First-principles data

At the SOGGA level, a Cu_Ag center (site 1 of 2) in Ag6InSb (space group P-6m2, hexagonal) (site fraction 1/18) shows a DOS near EF (about ±0.4 eV) of 0.288 states/eV per atom.

According to HSE12s, a neutral Ba vacancy (next to 2 Au and 10 Zn) in Ba2AuZn3 (space group Fmmm) (36-atom cell) has a DOS near EF (about ±0.4 eV) of 0.611 states/eV per atom.